Simulation summary

Formula  Symmetry  Theory  Result
CaCdSi  P4/nmm  DFT-HSE06  electronic DOS in a window of about ±0.4 eV centered on the Fermi energy 0.144 states/eV per atom
Co2FeCu7  Pm  DFT-r2SCAN  electronic DOS in a window of about ±0.4 eV centered on the Fermi energy 0.477 states/eV per atom; spin polarization near the Fermi level -43.52 %; highest zone-center phonon frequency of the computed cell 289.6 1/cm; largest atomic spin magnetic moment 2.985 Bohr magnetons